When In2Au2Sn (space group P3m1) is calculated with SCAN (remark: doubtful: it includes the strain energy of another functional's geometry), the E_f is -0.12 eV/atom.